At the r2SCAN+rVV10 with HSE06 band edges level, P63/mmc V2AlC(0001) on F-43m ZnS(110), fit 3 (remark: this method failed a lab check: a barrier's change between two metals on one substrate) shows an electron barrier of 0.812 eV and a hole barrier of 2.59 eV. According to r2SCAN+rVV10 with HSE06 band edges, Fm-3m VH2(111) on Fm-3m Li3Sb(111) (remark: this method failed a lab check: a barrier's change between two metals on one substrate) has an electron barrier of 0.982 eV and a hole barrier of 0.0467 eV. At the r2SCAN+rVV10 with HSE06 band edges level, Pm-3m PrCd(110) on Fm-3m NaCl(110), fit 3 (remark: this method failed a lab check: a barrier's change between two metals on one substrate; 4f levels left out) shows an electron barrier of 0.907 eV and a hole barrier of 5.78 eV. At the r2SCAN with hybrid band edges level, amorphous TaYO4 on 4H-SiC (remark: a learned potential made the glass; this method failed a lab check: barrier for electrons) shows an electron barrier of 0.308 eV. At the r2SCAN+rVV10 with HSE06 band edges level, P63/mmc Hf(10-11) on Pm-3m BaSnO3(110) (remark: this method failed a lab check: a barrier's change between two metals on one substrate) shows an electron barrier of -1.13 eV and a hole barrier of 3.72 eV. According to r2SCAN+rVV10 with HSE06 band edges, Fm-3m Pt(100) on Fm-3m SrSe(100) (remark: this method failed a lab check: a barrier's change between two metals on one substrate) has an electron barrier of 1.38 eV and a hole barrier of 1.56 eV. According to r2SCAN with HSE06 band edges, Sn on SiGe(110) has an electron barrier of 0.797 eV and a hole barrier of 0.238 eV. According to r2SCAN+rVV10 with HSE06 band edges, the In(101)/RbO(011) interface (remark: this method failed a lab check: a barrier's change between two metals on one substrate) has an electron barrier of 2.65 eV and a hole barrier of 0.851 eV. According to r2SCAN+rVV10 with HSE06 band edges, Mo(110) on ScPO4(100) (zircon structure) has an electron barrier of 1.92 eV. At the r2SCAN+rVV10 with HSE06 band edges level, the Pd3S(001)/AlN(11-20) interface (remark: this method failed a lab check: a barrier's change between two metals on one substrate) shows an electron barrier of 3.42 eV and a hole barrier of 2.23 eV. According to r2SCAN with hybrid band edges, amorphous La0.8Al0.2O1.5 on 4H-SiC (remark: a learned potential made the glass; this method failed a lab check: barrier for electrons) has an electron barrier of 0.526 eV. At the r2SCAN with HSE06 band edges level, the La/GaP(110) contact (remark: this method failed a lab check: a barrier's change between two contacts on one III–V crystal; this method failed a lab check: a barrier's change between two nitrides or other such compounds on Si or Ge) shows an electron barrier of 0.986 eV and a hole barrier of 1.25 eV. At the r2SCAN+rVV10 with HSE06 band edges level, the Ta2N(10-10)/hexagonal GaN(10-10) interface (remark: this method failed a lab check: a barrier's change between two metals on one substrate) shows an electron barrier of 0.255 eV and a hole barrier of 2.94 eV. At the r2SCAN+rVV10 with HSE06 band edges level, the Cu(111)/hexagonal BN(0001) interface, coincidence cell 2 (remark: this method failed a lab check: a barrier's change between two metals on one substrate) shows an electron barrier of 2.92 eV and a hole barrier of 2.60 eV. According to r2SCAN with HSE06 band edges, the Gd/CdTe(001) contact (remark: this method failed a lab check: a barrier's change between two contacts on one III–V crystal; this method failed a lab check: a barrier's change between two nitrides or other such compounds on Si or Ge; 4f levels left out) has an electron barrier of -0.145 eV and a hole barrier of 1.39 eV. According to r2SCAN+rVV10 with HSE06 band edges, P-62m TaN(10-10) on Fd-3m ZnGa2O4(111) (remark: this method failed a lab check: a barrier's change between two metals on one substrate) has an electron barrier of 0.316 eV and a hole barrier of 4.10 eV. According to r2SCAN+rVV10 with HSE06 band edges, the HfGe2(010)/CdF2(111) interface, coincidence cell 3 (remark: this method failed a lab check: a barrier's change between two metals on one substrate) has an electron barrier of 0.135 eV and a hole barrier of 5.09 eV. According to r2SCAN+rVV10 with HSE06 band edges, the ZrMo2(111)/MgSb2O6(101) interface (remark: this method failed a lab check: a barrier's change between two metals on one substrate) has an electron barrier of -0.108 eV and a hole barrier of 3.38 eV. According to r2SCAN+rVV10 with HSE06 band edges, P63/mmc Sm(0001) on Fm-3m CaO(100) (remark: this method failed a lab check: a barrier's change between two metals on one substrate; 4f levels left out) has an electron barrier of 0.851 eV and a hole barrier of 4.46 eV. According to r2SCAN+rVV10 with HSE06 band edges, Pm-3m ScRh3(110) on Pmc21 AlGaN2(100) [wurtzite (11-20)] (remark: this method failed a lab check: a barrier's change between two metals on one substrate) has an electron barrier of 2.09 eV and a hole barrier of 2.30 eV. At the r2SCAN+rVV10 with HSE06 band edges level, the Ag(100)/ZnSb2O6(100) interface (remark: this method failed a lab check: a barrier's change between two metals on one substrate) shows an electron barrier of -0.116 eV and a hole barrier of 2.93 eV. At the r2SCAN+rVV10 with HSE06 band edges level, the NdSb(100)/CaO(100) interface (remark: this method failed a lab check: a barrier's change between two metals on one substrate; 4f levels left out) shows an electron barrier of 2.43 eV and a hole barrier of 2.88 eV. At the r2SCAN+rVV10 with HSE06 band edges level, the FeCo(110)/KTaO3(110) interface (remark: this method failed a lab check: a barrier's change between two metals on one substrate) shows an electron barrier of -0.194 eV and a hole barrier of 3.62 eV. At the r2SCAN+rVV10 with HSE06 band edges level, Rh(001) on La2SiO5(100) (X1 oxyorthosilicate structure) shows an electron barrier of 2.96 eV.